DFT results

Ag2AlBO4 (P-1, #2) by r²SCAN => volume 11 Å³/atom
SrCoMoN3 (P2_1/c, #14) by r2SCAN+rVV10 => largest atomic moment 1.54 μB, magnetisation 0.00 T
(011) BaSbTe3 surface (P2_1/c, #14) by r²SCAN => surface energy 0.2 J/m2
CsBaSi2NH6F22 (P1) by GW (G₀W₀@r2SCAN) => theoretical band gap 10.7 eV